DFT results

Q: What does r2SCAN+rVV10 give for single-layer CuInP<sub>2</sub>S<sub>6</sub> with the CuInP<sub>2</sub>S<sub>6</sub> structure (-2% biaxial strain, nonpolar reference structure in the polar cell) (remark: not checked against measurements)?
A: The energy difference from the polar phase is 183.29 meV per 10-atom cell.